Ag7AuGe2Sb (Cm, #8) by r²SCAN -> average bond length from Ge to its 12 closest atoms 2.936 Å